{"compound": "CsLi2P", "space_group": "R-3m, rhombohedral", "method": "r2SCAN+rVV10", "electron mass m* in the basal (ab) plane [m_e]": 0.40, "effective mass of electrons along the crystallographic c axis [m_e]": 0.22}
{"compound": "C8H12N12", "space_group": "P21/c, monoclinic", "method": "r2SCAN+rVV10", "electron effective mass along b [m_e]": 5.2, "effective mass of electrons along the crystallographic c axis [m_e]": 6.3}